Calculated properties

compound; system; theory; remark; result
Si(OH)2F–OSiH3 + H2O (aqueous Si–O cleavage, SiO2 cluster model); no further explicit waters, etchant at 1 mol/L, associative path; DLPNO-CCSD(T)/CBS//B3LYP-D4 plus ωB97M-V/SMD solvation; this method missed its lab check; "ΔG‡(25 °C, largest rise from reactants or any earlier minimum) 135.9 kJ mol⁻¹; log10 k (Eyring, per bond, k in s⁻¹, 25 °C, pure water) -11.0"
aqueous etching of the Ge-O bond in a Ge(GeH3)(OH)2-OGeH3 cluster modelling native germanium oxide by anionic HF2⁻; 3 further explicit waters, etchant at 1 mol/L, associative path; r2SCAN-D4/SMD//B3LYP-D4; this method missed its lab check; "ΔG‡(25 °C, largest rise from reactants or any earlier minimum) 34.2 kJ mol⁻¹; per-bond log10 TST rate (rate in s⁻¹) for 1 M etchant at T = 25 °C 6.8"